Calculated properties

Formula & Symmetry & Case & Theory & Remark & Result \\
\hline
Si–N bond scission by NH4⁺/HF2⁻ in water for the Si(NH2)(OH)2-NH2 cluster model of silicon nitride & - & 1 M pre-complexed etchant, +3 explicit H2O, associative route & LC-ωPBE-D3(BJ)/SMD//B3LYP-D4 & this method missed its lab check; the change with temperature is unreliable; ωB97M-V's Si-N barriers are far below those from measured etch rates & log10 of the Eyring rate per bond in s⁻¹ (80 °C, 1 mol/L of preassociated etchant) 7.6 \\
additional vanadium atom in the amorphous Ti42Si8N50 matrix & - & initial guess: largest voids, structure relaxed, mean across sites & DFT-r2SCAN & not checked against measurements; a learned potential made the glass & solution energy (against bulk V) -0.56 eV \\
Nb & Im-3m, no. 229 & palladium replacing niobium at the pure screw (1/2)⟨111⟩ dislocation, b = 1/2⟨111⟩, line direction ⟨111⟩, defect spacing of 8.5 Å along the line & DFT-PBEsol & the same calculation in r2SCAN missed its lab check in other metals; only the best place tried, as it's hardly bound or is repelled & binding energy to the dislocation (positive if they attract) -0.09 eV \\
α-quartz SiO2 & P3221, no. 154 & defect pair of oxygen-site sulfur and an interstitial copper atom (S(O)–Cu(i)), minimum-energy configuration at every charge state & DD-r²SCAN & not checked against measurements & lowest principal value of the elastic dipole (positive if it expands the crystal) (charge +1, Fermi level at the valence band top) 2.1 eV; middle principal value of the elastic dipole (positive if it expands the crystal) (charge +1, Fermi level at the valence band top) 6.4 eV; highest principal value of the elastic dipole (positive if it expands the crystal) (charge +1, Fermi level at the valence band top) 11.1 eV \\
WC & P-6m2, no. 187 & interstitial fluorine atom (F(i)), HF/H2 atmosphere at 1 bar per gas, in the absence of compound formation & RPBE on rescaled r²SCAN geometries & not checked against measurements & log10 of the solubility in F atoms per host atom (100 °C) -83.0; log10 of the solubility in F atoms per host atom (400 °C) -48.5; log10 of the solubility in F atoms per host atom (800 °C) -32.5 \\
otherwise bare GaSb(110) & - & reaction H* + H* → H2(g) (recombinative desorption) at two top atoms that face each other across a trough (Ga-H and Sb-H), A = 1.58 nm² per surface cell & ωB97M-V//r²SCAN+rVV10 & not checked against measurements & reaction energy (to the separated products) -0.32 eV; reaction energy (to the adsorbed products, before desorption) -0.43 eV; desorption energy of the gaseous product 0.11 eV \\
In-Ga-Zn oxide (amorphous, 1:2:1 metal atomic ratio) & - & O atom (neighbours Ga at 1.95 Å (which has 4 O), Zn at 2.07 Å (3 O), Zn at 2.09 Å (5 O), In at 2.11 Å (4 O); 2.42 Å from the defect) at an O vacancy (charge 0; the missing O was bonded to 1 In, 1 Ga and 1 Zn; nearest metals Ga at 1.6 Å, Zn at 1.8 Å, In at 2.5 Å, Zn at 3.2 Å and Ga at 3.3 Å) & DFT-r2SCAN & such values missed their lab check; a learned potential made the glass & quadrupole coupling C_Q of ¹⁷O 1.77 MHz; field-gradient asymmetry η 0.42 \\
bare cubic TaN(100), distorted & - & Si atom (bonded to H and 3 N, and to N of the surface) of intact adsorbed SiH(NMe2)3, coverage 0.65 per nm² & RPBE ΔSCF on r²SCAN+rVV10 geometries & not checked against measurements; the thin slab distorts; the surface is metastable, as it has a lower form; the slab is probably too thin, so it may be 0.4 eV off & core-level Si 2p3/2 binding-energy shift (relative to Si bonded to H and 3 N in gaseous SiH(NMe2)3, after adding the adsorbate-free surface's work function) -1.05 eV \\
wurtzite AlN & P63mc & interstitial N, net spin 1 μB at charge +2 and 2 μB at charge +1 & DD-r²SCAN & - & transition level above valence band (+2/+1) 0.82 eV; transition level below conduction band (+2/+1) 5.83 eV \\
RuSi & Pm-3m, no. 221 & vacancy-assisted nickel migration, substitutional on the Ru site, paired with a Ru vacancy, chemical potentials limited by the elemental phases or spontaneous vacancy formation, competing compounds neglected & PBEsol on r²SCAN geometries & the same calculation in r2SCAN missed its lab check; an upper bound; diffusion in real samples may be far faster & activation energy of diffusion with equilibrium vacancies (Ru-rich) 4.89 eV; activation energy of diffusion with equilibrium vacancies (Si-rich) 3.97 eV \\
V2AlC & P63/mmc, no. 194 & interstitial oxygen (O(i)) diffusion & r²SCAN+rVV10 on rescaled r²SCAN geometries & not checked against measurements & migration barrier for diffusion within the (001) plane (without zero-point energy) 2.17 eV; migration barrier for diffusion within the (001) plane (with zero-point energy from r2SCAN) 2.14 eV \\
In-Ga-Zn oxide (amorphous, 1:1:2 metal atomic ratio) & - & 9 non-hydroxyl O atoms (those within 4 Å of the defect) at interstitial H (charge -1; as a hydroxyl; nearest metals Zn at 2.4 Å, Zn at 2.5 Å, Zn at 2.6 Å, Zn at 2.7 Å and In at 2.8 Å) & DFT-r2SCAN & not checked against measurements; a learned potential made the glass; it may ionize in a larger cell; metals trap two of the electrons, and in HSE06 such forms are almost never as stable as charge +1; without the cell's charged background, about 0.2 eV higher per unit of positive charge & mean initial-state O 1s binding-energy shift (relative to the same atoms without the defect) -0.05 eV \\